[r2SCAN+rVV10//rev-vdW-DF2] CH3NH2* → CH3* + NH2* step on Si-terminated RhSi(011), MnP prototype, with b < a < c (remark: the same calculation in rev-vdW-DF2 missed its lab check): forward barrier E_a,fwd, referenced to the adsorbed reactant = 1.94 eV, TS energy vs. gas-phase reactant = 0.32 eV
[RPBE//rev-vdW-DF2] reaction Mo((CH3)3CN)2(N(CH3)2)2* → Mo((CH3)3CN)2(N(CH3)2)* + N(CH3)2* on Mo(110) precovered with 24.0 B per nm², 1.75 nm² surface supercell (remark: the search may have missed a lower arrangement of the layer): forward barrier E_a,fwd, referenced to the adsorbed reactant = 0.13 eV, TS energy vs. gas-phase reactant = -0.92 eV
[rev-vdW-DF2] reaction Ru(CH2CHCH2)2(cod)* → Ru(CH2CHCH2)(cod)* + CH2CHCH2* on Ru(0001), cod: 1,5-cyclooctadiene (remark: this method missed its lab check; it probably has a faster way to split; only an estimate, as no saddle converged): forward barrier E_a,fwd, referenced to the adsorbed reactant = 0.43 eV, TS energy vs. gas-phase reactant = -1.04 eV
[r2SCAN+rVV10//rev-vdW-DF2] elementary step CH3C(C)O* + * → CH3CO* + C* on Ni(111) (remark: the same calculation in rev-vdW-DF2 missed its lab check): forward barrier E_a,fwd, referenced to the adsorbed reactant = 1.14 eV
[RPBE//rev-vdW-DF2] surface reaction CH2NH_ads → CH2_ads + NH_ads on RuAl(100), Al termination: forward barrier E_a,fwd, referenced to the adsorbed reactant = 1.43 eV, TS energy vs. gas-phase reactant = 0.25 eV
[r2SCAN+rVV10//rev-vdW-DF2] decomposition of chemisorbed or physisorbed CH3C(CH3)NH to surface-bound CH3C(CH3)N and H on N/Ti-terminated TiN(100) (remark: the same calculation in rev-vdW-DF2 missed its lab check): forward barrier E_a,fwd, referenced to the adsorbed reactant = 1.11 eV, TS energy vs. gas-phase reactant = -0.04 eV
[RPBE//rev-vdW-DF2] cleavage of iodine from surface-bound SiH2I, with SiH2 and I both staying adsorbed, on tetragonal MoSi2(112) terminated by silicon: forward barrier E_a,fwd, referenced to the adsorbed reactant = 0.40 eV
[r2SCAN+rVV10//rev-vdW-DF2] SiH2OCH3* dissociation to CH3O* and SiH2* on the Si termination of ZrSi2(021) (c < a < b setting) (remark: the same calculation in rev-vdW-DF2 missed its lab check): forward barrier E_a,fwd, referenced to the adsorbed reactant = 0.86 eV